Calculated properties

Ga2SbP [Pna21] by r²SCAN+rVV10 → B0 71 GPa
Li2Ca2IF5 [P4/nmm, No. 129] by r²SCAN → B0 32 GPa
ZnInSbO5 [Cmc21, No. 36] by r²SCAN → B0 151 GPa
HfTaMoO6 [P21/c, No. 14] by r²SCAN+U+rVV10 → B0 207 GPa
AgGaP2S6 [C2, No. 5] by r²SCAN+rVV10 → B0 35 GPa
Ba2Mg2Zn2B3As4N3 [P-1, No. 2] by r²SCAN → B0 52 GPa
Pd9Zn9Si2 [P2/m, No. 10] by r²SCAN → B0 144 GPa
ZnSc4In2SnS12 [P21, No. 4] by r²SCAN → B0 31 GPa
FeSi-type RhSn by r²SCAN → B0 160 GPa
TlGaCl6 [P21212, No. 18] by r²SCAN+rVV10 → B0 10 GPa
Hg4P2Se3 [P2221, No. 17] by r²SCAN → B0 33 GPa
ordered Hf0.5Ti0.5Tl [I4/mmm, No. 139] by r²SCAN → B0 95 GPa
Ir4GaGe3 [Pm] by GGA-PBEsol → B0 185 GPa
Zn5S3F4 [P-4m2] by r²SCAN+rVV10 → B0 83 GPa
Mn2Rh2Sb [P4/nmm, No. 129] by GGA-PBEsol → B0 131 GPa
Y2MgRe3 [P63/mmc] by r²SCAN → B0 149 GPa
SrSi4O9 [P21, No. 4] by r²SCAN → B0 45 GPa
MnNi3Si8 [Pm-3m, No. 221] by r²SCAN → B0 158 GPa
CaSnSeS [R3m, No. 160] by r²SCAN+rVV10 → B0 57 GPa
MgCdSn2As4 [I-4, No. 82] by r²SCAN → B0 54 GPa
ScTe3 [P-3m1] by r²SCAN+D4 → B0 30 GPa
K2Li2NbAlAs4 [C222, No. 21] by r²SCAN → B0 30 GPa
MgRhIn [F-43m, No. 216] by GGA-PBEsol → B0 91 GPa
rhombohedral K2Sn2O3 by r²SCAN+rVV10 → B0 36 GPa
Li2BeMo2Si3N8 [P63/mmc, No. 194] by r²SCAN+rVV10 → B0 201 GPa
Ca2LaPI4 [P3m1] by r²SCAN → B0 13 GPa
Zr6Pd7Sn10 [C222] by r²SCAN → B0 109 GPa
nickel metavanadate (NiV2O6) [C2/m, No. 12] by r²SCAN+U → B0 34 GPa
ordered Hg0.25Cd0.75S [P-43m, No. 215] by r²SCAN+rVV10 → B0 63 GPa
Zn2FeRu(P2O7)2 [P-1, No. 2] by r²SCAN+rVV10 → B0 141 GPa
V4Ni12Cu3Ga [P21/m, No. 11] by r²SCAN → B0 215 GPa
NdCoOsSi2 [I-4m2] by r²SCAN → B0 150 GPa